First-principles data

## trigonal B₃AlAsSb₃ [P3m1, #156]
DFT-r2SCAN results
average volume per atom: 19.4 Å3/atom